Computed values

Calculations on the band of the bend of GeH bonded to two Si (the lower in wavenumber of 2 such; one mode per cell) at the reacting site after the step H* + H* → H2(g) (with both atoms from the first of two neighbouring top atoms that aren't dimerised (SiH-H and GeH-H); each site atom also has an outer H) on H-passivated Si(001)-2×1 (cell area 2.4 nm²) with rev-vdW-DF2 (remark: the product may have lower forms) yield a harmonic frequency of 459 cm-1.
With rev-vdW-DF2, we obtain for the band of the rock of CH3 bonded to N (mixed with the symmetric N-C stretch of CH3 bonded to N; Si-N stretch of N bonded to two C and Si; the 5th highest in wavenumber of 6 such; one mode per cell) at the reacting site after the step O-H* + SiMe2(NMe2)2 → O-SiMe(NMe2)2* + CH4 on amorphous SiO2 with 4.1 OH per nm² (1.5 nm² cell) (remark: such values missed their lab check in r2SCAN+rVV10; one small patch, and a learned potential made the glass; the product may have lower forms) a harmonic frequency of 1001 cm-1.